DFT results

r2SCAN+rVV10 gives the reaction O-[C3H9Si]* + TiBr4 → O-TiBr3* + [C3H9Si]Br at a full inhibitor layer of (dimethylamino)trimethylsilane (bound by SiMe3(NMe2) + H* → SiC3H9* + C2H7N; 2.8 per nm²), less one molecule per cell, on a-SiO2 (4.1 OH/nm²) (A = 1.45 nm² per cell) (remark: one patch of a glass that a learned potential made; the slab has a lower form) a reacting Si···Br separation at the transition state of 2.78 Å, a reacting Ti···O separation at the transition state of 2.07 Å, a reacting Si···O separation at the transition state of 2.18 Å and a reacting Ti···Br separation at the transition state of 2.51 Å. transition-state theory on r2SCAN+rVV10 predicts that the reaction Ru(chd)(CO)3 → Ru(chd)(CO)2* + CO* (Ru(chd)(CO)3 = tricarbonyl(1,3-cyclohexadiene)ruthenium) at a full inhibitor layer of aniline (bound by aniline → C6H6N* + ½ H2; 4.5 per nm²), less one molecule per cell, on TiN (100), bare (cell footprint 1.78 nm², gas pressure set to 10 Pa) (remark: not checked against measurements; a higher saddle may lie on the way; no saddle was found; the products lie above the transition state; with estimated vibrations) has a log10(r_fwd / s⁻¹) per site at 250 °C, reverse reaction neglected of -2.7. rev-vdW-DF2//r2SCAN+rVV10 predicts that the reaction [C4H9S]* + SiH2I2 → I* + [C4H9S]SiH2I at a full inhibitor layer of butanethiol (bound by BuSH → C4H9S* + ½ H2; 6.1 per nm²) on clean W(110) (A = 1.48 nm² per cell) (remark: not checked against measurements) has an energy of the separated products relative to the separated reactants of 0.37 eV. transition-state theory on rev-vdW-DF2//r2SCAN+rVV10 gives (cyclopentadienyl)trimethoxohafnium adsorbed on a full inhibitor layer of butanethiol (bound by BuSH + OH* → C4H9S* + H2O; 3.3 per nm²), less one molecule per cell, on a-HfO2 (6.7 OH/nm²) (cell footprint 1.19 nm², gas pressure set to 10 Pa) (remark: not checked against measurements; one patch of a glass that a learned potential made; with estimated vibrations) a log10 of the equilibrium fractional coverage of the molecular (non-dissociated) precursor state at 250 °C, ignoring its reactions of -5.8. rev-vdW-DF2//r2SCAN+rVV10 predicts that bis(ethylcyclopentadienyl)ruthenium adsorbed on a full inhibitor layer of pinacolborane (bound by HBpin → BC6H12O2* + ½ H2; 2.5 per nm²), less one molecule per cell, on clean Ru(0001) (A = 1.57 nm² per cell) (remark: not checked against measurements) has an energy of molecular adsorption, with negative values meaning bound of -0.24 eV. transition-state theory on HSE06-D3(BJ)//r2SCAN+rVV10 gives the reaction O-[C3H9Si]* + HfCl4 → O-HfCl3* + [C3H9Si]Cl at a full inhibitor layer of (dimethylamino)trimethylsilane (bound by SiMe3(NMe2) + H* → SiC3H9* + C2H7N; 3.4 per nm²) on Si(100)-2×1 fully covered by H–Si–Si–OH dimers with the same orientation along the row (cell footprint 1.18 nm², gas pressure set to 10 Pa) (remark: not checked against measurements; from a constrained structure, not a true saddle; with estimated vibrations) an Arrhenius activation energy referenced to the adsorbed state at 250 °C of 3.30 eV, a log10 of the surface reaction rate constant relative to the adsorbed state, k in s⁻¹, T = 250 °C of -20.3 and a log10 of the reaction probability at 250 °C of -33.9. transition-state theory on optB88-vdW//r2SCAN+rVV10 predicts that the reaction [C2H4S2]H* + HfCl4 → [C2H4S2]HfCl3* + HCl at a full inhibitor layer of 1,2-ethanedithiol (bound by ethanedithiol → C2H5S2* + ½ H2; 6.1 per nm²) on clean Cu(111) (cell footprint 1.48 nm², gas pressure set to 10 Pa) (remark: not checked against measurements; an unconfirmed saddle; with estimated vibrations) has an Arrhenius activation energy referenced to the adsorbed state at 250 °C of 0.86 eV, a log10 of the surface reaction rate constant relative to the adsorbed state, k in s⁻¹, T = 250 °C of 4.8, a log10 of the back-reaction rate constant in s⁻¹ at 250 °C of 10.5 and a log10 of the reaction probability at 250 °C of -4.8. rev-vdW-DF2//r2SCAN+rVV10 predicts that the reaction [C6H5O]* + HfCl4 → Cl* + [C6H5O]HfCl3 at a full inhibitor layer of phenol (bound by phenol → C6H5O* + H*; 1.7 per nm²), less one molecule per cell, on a-Si3N4 with 4.3 NH2/nm² and 4.3 NH/nm² (A = 1.16 nm² per cell) (remark: not checked against measurements; an unconfirmed saddle; its edge-sharing tetrahedra may be unusually reactive; one patch of a glass that a learned potential made; the slab has a lower form) has an ETS − E(separated reactants) of 0.40 eV and a barrier height measured from the adsorbed state of 2.17 eV.